DFT results

Compound	System	Theory	Remark	Result
Si(100)-2×1 saturated with one NH2 and one H per dimer (NH2 groups aligned on one side of the row)	band of the N-H stretch of weakly hydrogen-bonded NH bonded to Mo and Si (one mode per cell) at the reacting site after the step N-H* + MoO2Cl2 → N-MoO2Cl* + HCl, 1.2 nm² supercell	DFT-PBEsol	not checked against measurements; the product may have lower forms; rough, from few k-points	IIR per cell (in-plane, x + y) 2500 km/mol
gaseous MoH2F	name: fluorodihydridomolybdenum	binary-encounter-Bethe (BEB) theory on Hartree-Fock orbitals with an ωB97M-V threshold	not checked against measurements; Hartree-Fock's electronic state may differ from DFT's	total EI cross section (70 eV) 6.48 Å²; total EI cross section (100 eV) 6.45 Å²; total EI cross section (200 eV) 5.36 Å²; total EI cross section (500 eV) 3.29 Å²; total EI cross section (1000 eV) 2.04 Å²
substitutional S at a lattice site 0.7 Å below the stepped Rh(211) surface	S moves off-site on relaxation	r²SCAN+rVV10 on rescaled rev-vdW-DF2 geometries	the same calculation in rev-vdW-DF2 missed its lab check on pure metals; the slab may have a lower magnetic state; metastable, as a structure with a displaced host atom lies over 1 eV lower	substitution energy ΔE_sub (S reservoir: H2S gas minus H2, Rh reservoir: solid Rh) -0.97 eV
isolated neutral Be–Ti atom pair	lowest state found, impact parameter b = 0, vs. Ecm	scalar-relativistic MP2	not checked against measurements	classical turning point at 1000 eV 0.2834 Å; classical turning point at 3000 eV 0.1628 Å